reduced-density amorphous InGaZnO<sub>4</sub> (ρ = 5.24 g cm⁻³), 12 O atoms (those within 4 Å of the defect) at an O vacancy (charge 0; the missing O was bonded to 1 In, 1 Ga and 2 Zn; nearest metals Ga at 1.5 Å, In at 1.9 Å, Zn at 2.4 Å, Zn at 2.5 Å and Zn at 3.6 Å); r2SCAN (remark: not checked against measurements; a learned potential made the glass); mean initial-state O 1s binding-energy shift (relative to the same atoms without the defect) 0.00 eV